First-principles data

compound; system; functional; remark; oxygen-17 quadrupolar coupling C_Q [MHz]
amorphous InGaZnO4 of low density (5.53 g/cm³); O atom (bonded to 2 In and 1 Ga at 1.85 to 2.19 Å), defect-free, quenched sample 6; r2SCAN with semicore states; "such values missed their lab check; a learned potential made the glass"; 4.20